Computed values

BaSi2 (space group P4332) | HSE06 | computed E_gap 0.37 eV; vs experimental value: BaSi2 (phase not stated): band gap = 1.3 eV (approximate value)
N2H8AtCl (space group F-43m), at 6 GPa | r2SCAN+D3(BJ) (remark: without LO-TO splitting) | highest Γ-point phonon frequency 3225 cm-1
Sn6Ga2Mn (space group P-62m) | LAK (remark: not the ground state; doubtful) | spin polarization near the Fermi level -25.07 %
Al3GaP3As (space group Pm) | LDA | atomic volume 20.6 Å³/atom
Y2H2O2SeS (space group Pm) | LDA (remark: doubtful) | harmonic mean of the directional hole effective masses 0.930 mₑ
Ag2Sr2AsPO8 (space group Amm2) | r2SCAN (remark: without LO-TO splitting) | highest Γ-point phonon frequency 1018 cm-1
half-Heusler SnPtZr, -3% uniaxial strain along [001] | PBEsol | atomic volume 20.9 Å³/atom
WCu (space group P-1) | r2SCAN+SOC | average DOS within approximately ±0.4 eV of the Fermi level 0.603 states/eV per atom
ordered MgS0.2Se0.8 (space group R3m) | PET-OMat-S (machine-learned potential) | wavenumber of the lowest-lying optical phonon at the Brillouin zone centre (negative if imaginary) 35.56 cm-1
Hf2TaVS4Se4 (space group C2/m) | r2SCAN (remark: doubtful: it includes the strain energy of another functional's geometry) | ΔHf -1.33 eV atom⁻¹
AlAgO2 (space group P63/mmc) | AM05 (remark: doubtful: it includes the strain energy of another functional's geometry) | ΔHf -1.95 eV atom⁻¹
Sc4BiSb3 (space group Cmmm) | LDA | computed E_gap 0.00 eV
Ba4CaSe5 (space group R-3m) | optB88-vdW | computed E_gap 1.98 eV
ZrHfGeN (space group P-6m2), on the lattice of HfZrSnN | PBEsol | bulk resistivity at room temperature 25.8 micro-ohm cm
GeSi6C7 (space group R3m) | r2SCAN (remark: without LO-TO splitting) | highest Γ-point phonon frequency 951 cm-1
Ba2HfZrO6 (space group P4/mmm), -1.6% biaxial strain in the (001) plane | PET-OMat-S (machine-learned potential) | total energy per atom referenced to zero strain 8.440 meV per atom | half-trace of the in-plane stress tensor (compression negative) -5.825 GPa
CdMg4S2Te3 (space group Cm) | WC | harmonic mean of the directional hole effective masses 0.613 mₑ
ordered CdAs1.5P0.5 (space group C2) | PBEsol (remark: doubtful) | low-frequency dielectric constant 19.7
Cu2CdGeSe3Te (space group Cm), +1% uniaxial strain along [010], other dimensions held | PBEsol | total energy per atom referenced to zero strain 0.730 meV per atom | uniaxial normal stress (compression negative) 0.963 GPa
PtBa3O4 (space group I4/mmm) | PBEsol | shear modulus (VRH average) 34.60 GPa | Young's modulus E in the Hill approximation 92.42 GPa | C11 212.9 GPa | C12 128.8 GPa | C13 32.31 GPa
CaCs2O2 (space group P-3m1) | DD-RSH-CAM | computed direct gap Eg,dir 3.142 eV
Zr4Sn3HfC2 (space group Fmmm) | PBEsol | bulk modulus K 111 GPa
Zn2Cd2Mg2Se5S (space group C2) | r2SCAN | lattice parameter a 5.851 Å | b-axis lattice constant 17.70 Å | lattice parameter c 5.850 Å | density 4.556 g/cm^3 | mean nearest-neighbour distance 2.492 Å | lattice parameter β (conventional cell) 90.10 degrees
TiNH (space group F-43m) | rSCAN | atomic volume 8.4 Å³/atom